Within r2SCAN+rVV10, cubic CsAuCl3 is found to have a density of 5.44 g/cm^3, a formation energy ΔE_cp relative to the most competing phases of 45 meV/atom, an E_coh of 2.98 eV per atom and an electronic density of states at the Fermi level N(E_F) of 0.18 per eV per atom.

Within r2SCAN meta-GGA, rhombohedral RbPbF3 (rubidium lead trifluoride) (space group R-3) is found to have a density of 5.50 g/cm^3 and an E_coh of 3.94 eV per atom.

tetragonal AlN (aluminium nitride) (space group P42/mnm) was studied in r2SCAN meta-GGA, where its density equals 3.14 g/cm^3, its formation energy ΔE_cp relative to the most competing phases equals 32 meV/atom and its E_coh equals 5.79 eV per atom. Measurements on AlN (P63mc) find a cohesive energy of 5.76 eV per atom (heats of formation). Measurements on AlN (wurtzite, P63mc) find a density of 3.26 g/cm³ (300 K).

Within DFT (PBEsol), LuB2C2 (space group P4/mbm) is found to have a density of 7.73 g/cm^3 and an electronic density of states at the Fermi level N(E_F) of 0.15 per eV per atom.

Zn2(AsO4)(OH) (space group P-1) was studied in DFT (PBE), where its density equals 4.34 g/cm^3, its formation energy ΔE_cp relative to the most competing phases equals -4 meV/atom and its E_coh equals 3.88 eV per atom. Experiment gives Zn2(AsO4)(OH) (P-1) a density of 4.595 g/cm³ (paradamite, calculated from X-ray cell).

Within r2SCAN meta-GGA, hexagonal Zr5Pb (space group P-62m) is found to have a density of 7.87 g/cm^3, a formation energy ΔE_cp relative to the most competing phases of 82 meV/atom, an E_coh of 5.30 eV per atom and an electronic density of states at the Fermi level N(E_F) of 1.16 per eV per atom.

Within r2SCAN meta-GGA, orthorhombic ScNiB2 (space group Pnma) (non-spin-polarized) is found to have a density of 5.09 g/cm^3, an E_coh of 5.93 eV per atom and an electronic density of states at the Fermi level N(E_F) of 0.38 per eV per atom.

Within r2SCAN meta-GGA, orthorhombic BaCaSi (space group Pnma) is found to have a density of 3.45 g/cm^3, a formation energy ΔE_cp relative to the most competing phases of -39 meV/atom and an E_coh of 3.47 eV per atom.

tetragonal CsICl (space group I4/mmm) was studied in r2SCAN meta-GGA, where its density equals 3.54 g/cm^3, its formation energy ΔE_cp relative to the most competing phases equals -7 meV/atom and its E_coh equals 2.60 eV per atom.

triclinic Co8O(PO4)4Cl3 (space group P1) was studied in r2SCAN+U, where its density equals 3.97 g/cm^3 and its formation energy ΔE_cp relative to the most competing phases equals 31 meV/atom.

Within r2SCAN+U+rVV10, orthorhombic KCrPO4 (space group Fdd2) is found to have a density of 3.55 g/cm^3.

NiPd (space group Fd-3m) was studied in r2SCAN meta-GGA, where its density equals 10.53 g/cm^3, its formation energy ΔE_cp relative to the most competing phases equals 85 meV/atom, its E_coh equals 4.31 eV per atom and its electronic density of states at the Fermi level N(E_F) equals 1.26 per eV per atom.

Within DFT (PBE), orthorhombic Ca2Ir5B4 (space group Fmmm) is found to have a density of 11.66 g/cm^3, a formation energy ΔE_cp relative to the most competing phases of 9 meV/atom, an E_coh of 6.57 eV per atom and an electronic density of states at the Fermi level N(E_F) of 0.39 per eV per atom.

Within DFT (PBE), La2CoFeO6 (space group R-3) is found to have a density of 6.98 g/cm^3, a formation energy ΔE_cp relative to the most competing phases of -7 meV/atom and an E_coh of 6.04 eV per atom.

Within r2SCAN meta-GGA, cubic ReGa4 (space group Im-3m) is found to have a density of 8.11 g/cm^3, a formation energy ΔE_cp relative to the most competing phases of -68 meV/atom, an E_coh of 3.92 eV per atom and an electronic density of states at the Fermi level N(E_F) of 0.36 per eV per atom.

monoclinic CaSi2CN2 (space group Cc) was studied in r2SCAN meta-GGA, where its density equals 3.27 g/cm^3 and its E_coh equals 5.60 eV per atom.

Within DFT (PBE), orthorhombic Ta3RhB4 (space group Pmmm) (non-spin-polarized) is found to have a density of 13.06 g/cm^3, an E_coh of 7.59 eV per atom and an electronic density of states at the Fermi level N(E_F) of 0.55 per eV per atom.

tetragonal YOs4B4 (space group P42/nmc) was studied in DFT (PBE), where its density equals 13.73 g/cm^3, its formation energy ΔE_cp relative to the most competing phases equals 106 meV/atom, its E_coh equals 7.26 eV per atom and its electronic density of states at the Fermi level N(E_F) equals 0.46 per eV per atom.

Within r2SCAN+rVV10, orthorhombic YbIn2Se4 (space group Cccm) is found to have a density of 6.38 g/cm^3, a formation energy ΔE_cp relative to the most competing phases of 40 meV/atom and an E_coh of 3.72 eV per atom.

orthorhombic Pb2TiTcO6 (space group Pma2) was studied in r2SCAN meta-GGA, where its density equals 8.65 g/cm^3 and its E_coh equals 5.38 eV per atom.

cubic TmPd2Sb (space group Fm-3m) was studied in DFT (PBE), where its density equals 10.79 g/cm^3, its formation energy ΔE_cp relative to the most competing phases equals 43 meV/atom and its electronic density of states at the Fermi level N(E_F) equals 0.30 per eV per atom.

Within r2SCAN+U, trigonal KFeIO6 (space group P312) is found to have a density of 3.90 g/cm^3 and a formation energy ΔE_cp relative to the most competing phases of 41 meV/atom.

Th2RuSi3 (space group Fmmm) was studied in DFT (PBE), where its density equals 8.72 g/cm^3, its formation energy ΔE_cp relative to the most competing phases equals -28 meV/atom, its E_coh equals 6.32 eV per atom and its electronic density of states at the Fermi level N(E_F) equals 0.54 per eV per atom.

Mn3Sb2 (space group P42/mcm) was studied in r2SCAN+rVV10, where its density equals 5.55 g/cm^3 and its E_coh equals 3.31 eV per atom.

Within r2SCAN+D4, (PBrCl2)(POBr3) (space group P-1) is found to have a density of 2.92 g/cm^3.

tetragonal KNaH2 (space group P4/mmm) was studied in r2SCAN meta-GGA, where its density equals 1.41 g/cm^3, its formation energy ΔE_cp relative to the most competing phases equals 80 meV/atom and its E_coh equals 1.86 eV per atom.

Within r2SCAN meta-GGA, tetragonal Ti2ReB2 (space group P4/mbm) is found to have a density of 9.07 g/cm^3, a formation energy ΔE_cp relative to the most competing phases of -45 meV/atom, an E_coh of 6.76 eV per atom and an electronic density of states at the Fermi level N(E_F) of 0.21 per eV per atom.

rhombohedral GaCrS2 (space group R3m) was studied in r2SCAN+rVV10, where its density equals 4.21 g/cm^3, its formation energy ΔE_cp relative to the most competing phases equals 176 meV/atom, its E_coh equals 3.92 eV per atom and its electronic density of states at the Fermi level N(E_F) equals 0.11 per eV per atom.

Ba3Zn2F10 (space group I4/mmm) (no spin) was studied in r2SCAN meta-GGA, where its density equals 5.13 g/cm^3 and its E_coh equals 4.70 eV per atom.

Within r2SCAN+U, monoclinic BaMn2F6 (space group C2/m) is found to have a density of 3.87 g/cm^3 and a formation energy ΔE_cp relative to the most competing phases of 35 meV/atom.

Within r2SCAN+rVV10, MgFe2O4 (space group P-3m1) is found to have a density of 4.30 g/cm^3 and an E_coh of 5.31 eV per atom. Measurements on MgFe2O4 (spinel, Fd-3m) find a density of 4.486 g/cm³ (high-temperature form, X-ray density).

Within r2SCAN meta-GGA, orthorhombic Fe7Co4Si5 (space group Amm2) is found to have a density of 7.48 g/cm^3, a formation energy ΔE_cp relative to the most competing phases of 28 meV/atom, an E_coh of 5.00 eV per atom and an electronic density of states at the Fermi level N(E_F) of 0.31 per eV per atom.